With DFT-PBEsol, we obtain for polar orthorhombic (Pca21) Hf0.5Zr0.5O2 ((011) film at +2% biaxial strain, one quasi-random Hf16Zr16O64 cell, uniform polarization reversal with the polar and spacer layers swapping roles) (remark: not checked against measurements) a ΔEsw (switching barrier) of 62.0 meV per formula unit and a spontaneous polarization Ps (half the switched charge along c) of 49.2 μC cm⁻².

With harmonic transition-state theory on r²SCAN+rVV10//rev-vdW-DF2, we obtain for the reaction tmeda* → CH3N(CH2)CH2CH2N(CH3)CH3* + H* on Al-terminated NiAl(100) (tmeda: tetramethylethylenediamine) (remark: the same calculation in rev-vdW-DF2 missed its lab check on barriers) a log10 of the forward rate constant in s⁻¹ at 200 °C of 1.6, a log10 of the forward rate constant in s⁻¹ at 300 °C of 3.5, a log10 of the forward rate constant in s⁻¹ at 400 °C of 5.0, a log10 of the backward rate constant in site⁻¹ s⁻¹ at 300 °C and unit coverages of -3.8 and a log10 of the fraction of gas-phase collisions with the surface that lead to reaction at 300 °C of -0.3.

With B3LYP-D4/C-PCM, we obtain for the third transition state in the aqueous cleavage of the Si-Si bond of SiH3-SiH3 (a cluster model of silicon) by NH3 (3 further explicit waters, etchant at 1 mol/L, direct path with no adduct; at this point: 2 H transfers) a length of the Si–Si bond to the leaving group of 5.760 Å and an imaginary-mode frequency νi (magnitude) of 1165 1/cm.

With DFT-HSE06, we obtain for the (C_Al + H_i) complex in corundum (alumina) (energetically preferred configuration in each charge state) (remark: not checked against measurements) a defect relaxation volume for q = 0 of 1.8 Å3, a slope of the defect formation energy versus biaxial strain in the (001) plane (tensile positive) for charge state 0 of 149 meV/% and a strain derivative of the defect formation energy under uniaxial tension along [100], charge state 0 of 52 meV/%.

Calculations on an MFM capacitor at 0 V (ferroelectric: Pca21 ZrO2 (111), both electrodes: Au (111)) (monodomain ferroelectric 6 cation layers thick, fcc Au strained to be commensurate with it, sharp interfaces, zero of polarization at cubic fluorite) with PBEsol with a finer k-mesh on r²SCAN+rVV10 geometries (remark: the same calculation in HSE06 missed its lab check; the electrode is strained by up to 6.8%; an electrode reconstructed) yield a φBn at the interface where P points from the electrode into the film of 1.88 eV, an electron injection barrier at the electrode to which the polarization points of 1.59 eV, a hole Schottky barrier height with polarization pointing away from the interface of 1.97 eV and a p-type Schottky barrier with polarisation pointing towards the interface of 2.26 eV.

Calculations on the gas-phase dissociation Ni(allyl)(hfac) → Ni(allyl) + hfac (hfac: hexafluoroacetylacetonato) with PBE0-D3(BJ)//ωB97X-D3(BJ) (remark: not checked against measurements) yield a bond dissociation energy at 0 K of 4.83 eV.

With r²SCAN-D4/SMD//B3LYP-D4, we obtain for the aqueous oxidation of the Si-H bond of Si(OSiH3)3-H (a cluster model of silicon's native oxide) by Cl2 (3 additional explicit water molecules, 1 M etchant, single-step oxidation) (remark: this method missed its lab check) a ΔG of the reactant complex vs. separated reactants (25 °C) of 36.3 kJ mol⁻¹, a Gibbs energy of the transition state relative to the separated reactants (Si-O forms, H-Cl forms, Si-H breaks, Cl-Cl breaks and H transfer, 25 °C) of 68.5 kJ/mol and a ΔG of the product complex vs. separated reactants (25 °C) of -301.9 kJ mol⁻¹.

Calculations on the gas-phase ligand exchange SnCl2 + BBr3 → SnBrCl + BBr2Cl with r²SCAN-D4//ωB97X-D3(BJ) (remark: not checked against measurements) yield a ΔHTS (298 K, singlet, step 1 of 2, vs. separated reactants) of -13.6 kJ mol⁻¹.

With r²SCAN with HSE06 band edges, we obtain for the point defect Sn_P in ordered Ga0.25Al0.75P [P-43m] (chemically ordered alloy) (remark: a charge may not be stable; this method missed its lab check) a most positive thermodynamically stable charge state of 2 e.

Calculations on the reactant complex of the gas-phase ligand exchange Hf(N(CH3)2)3Cp + Zn(C2H5)2 → Hf(N(CH3)2)2(C2H5)Cp + Zn(N(CH3)2)(C2H5) (singlet spin state) with ωB97X-D3(BJ) yield a S − S(separated reactants) at 298 K and 1 bar of -219.8 J/(mol K), a N···Zn separation in the additional bonding contact between the reactants of 2.41 Å, a bond order (Mayer) of the additional N···Zn bonding interaction between the reactants of 0.16 and a total Hirshfeld charge of the reactant 1 fragment of 0.23 e.

Calculations on aqueous-phase scission of the silicon–germanium bond in SiH(GeH3)2-GeH3 (a molecular model for SiGe) by the NH2O⁻ ion (microsolvated by 3 extra waters, 1 mol/L etchant, associative route) with ωB97M-V/SMD//B3LYP-D4 (remark: this method missed its lab check; no saddle was found, so a constrained structure stands in for it) yield a ΔG‡(TS1) vs. separated reactants (Si–O formation, 25 °C) of 32.2 kJ mol⁻¹ and a Gibbs free energy change ΔG on going from the separated reactants to the second TS (Si–Ge scission) at 25 °C of 31.6 kJ mol⁻¹.

Calculations on a V_O filled by one H in amorphous In-Ga-O, In:Ga = 1:2 with DD-PBE0 (remark: a learned potential made the glass; not checked against measurements; leaves out levels buried in the valence band; some of its traps are shallow in r2SCAN, and may ionise in a larger cell) yield a standard deviation among sites of the filled Kohn-Sham defect level, charge state -1 of 0.37 eV.